DFT results

Q: What does PET-MAD-S 1.6 (machine-learned potential) give for Ba2InVO6 (P4/mmm)?
A: The Voigt–Reuss–Hill shear modulus is 89.63 GPa, the E_Hill is 222.5 GPa, the C11 is 274.5 GPa, the C12 is 98.08 GPa, the C13 is 78.89 GPa and the C33 is 234.6 GPa.

Task: estimate the MACE-MPA-0+D3(BJ) (machine-learned potential) result for CdZn2Sc2O6 (R3m, No. 160).
Answer: Voigt–Reuss–Hill shear modulus 34.82 GPa, E_Hill 96.00 GPa, C11 195.4 GPa, C12 121.2 GPa, C13 83.43 GPa and C33 217.7 GPa